Computed values

compound, system, method, remark, result
amorphous HfO₂ surface bearing 6.7 OH per square nanometre, "etch step HF(g) → F (on 1 Hf) + H (on 1 O) (HF splitting its H-F bond, starting over Hf and O), surface unit cell of 1.19 nm²", RPBE//r2SCAN+rVV10, not checked against measurements; one patch of a glass that a learned potential made, "pre-reaction adsorption energy, negative for a bound state -0.55 eV; reaction energy ΔEr from the isolated reactants to the product -0.32 eV"
amorphous SiO₂ with an areal OH density of 4.1 groups/nm², "reaction O-H* + Sn(NMe2)4 → O-Sn(NMe2)3* + HNMe2 (first ligand exchange), surface cell area 1.45 nm²", r2SCAN+rVV10, not checked against measurements; one patch of a glass that a learned potential made, "adsorption energy prior to reaction, negative for binding -1.62 eV; E_rxn (separated products vs. separated reactants) -1.55 eV; reaction energy from separated reactants to separated products, best site found -1.64 eV; reaction energy ΔE, separated reactants → adsorbed products (before desorption) -2.06 eV; E_des of the gaseous product 0.52 eV"
(2×1)-reconstructed Si(100) carrying one Cl on every dimer atom, "etch step (*Si)2(*SiCl)Si• + BCl3(g) → (*Si)2(*SiCl)SiCl + BCl2(g) (the dangling bond taking Cl from BCl3), surface unit cell of 1.18 nm²", r2SCAN+rVV10, not checked against measurements, "pre-reaction adsorption energy, negative for a bound state -0.30 eV; reaction energy at infinite separation of both reactants and products 0.85 eV; reaction energy before product desorption, relative to the separated reactants 0.62 eV; desorption energy (E_des) of the gas-phase product 0.23 eV"
Si(001)-(2×1)-H surface, "reaction SiHCl3(g) + H* → SiHCl2* + HCl(g) (exchange with a surface group; the two bonds swap partners) at a surface Ge atom next to Si, surface cell area 2.36 nm²", ωB97M-V//r2SCAN+rVV10, not checked against measurements, "adsorption energy prior to reaction, negative for binding -0.34 eV; E_rxn (separated products vs. separated reactants) 0.40 eV; reaction energy ΔE, separated reactants → adsorbed products (before desorption) 0.21 eV; E_des of the gaseous product 0.19 eV"
clean Ge(001)-(2×1) surface, "reaction SiH2Cl2(g) → SiHCl2* + H* (dissociative adsorption; SiHCl2 goes to the Sn atom and H to the Ge atom) at neighbouring atoms of two dimers in one row (bare Ge and bare Sn), surface cell area 2.56 nm²", rev-vdW-DF2//r2SCAN+rVV10, not checked against measurements, "adsorption energy prior to reaction, negative for binding -0.33 eV; overall reaction energy, from the separated reactants to the product -0.73 eV"
bare Cu(100), "etch step CF4(g) → CF3 (on 1 Cu) + F (on 2 Cu) (CF4 breaking its C-F bond), 1.01 nm² cell", r2SCAN+rVV10, not checked against measurements, "pre-reaction adsorption energy, negative for a bound state -0.21 eV; reaction energy ΔEr from the isolated reactants to the product -0.52 eV"
"H-passivated Si₀.₇₅Ge₀.₂₅(001)-2×1, except at the reaction site, pseudomorphic to Si with −1.0% in-plane strain", "reaction SiH2Cl2(g) → SiH2Cl* + Cl* (dissociative adsorption) at the two atoms of one dimer (bare Si and bare Si), surface cell area 2.36 nm²", RPBE//r2SCAN+rVV10, not checked against measurements; one random arrangement of the alloy, "adsorption energy prior to reaction, negative for binding 0.13 eV; overall reaction energy, from the separated reactants to the product -1.62 eV"
otherwise H-passivated Ge(001)-2×1 surface, "reaction Si2H6(g) → Si2H5* + H* (dissociative adsorption) at the two atoms of one dimer (bare Ge and bare Ge), surface cell area 2.56 nm²", rev-vdW-DF2//r2SCAN+rVV10, not checked against measurements, "adsorption energy prior to reaction, negative for binding -0.44 eV; overall reaction energy, from the separated reactants to the product -1.40 eV"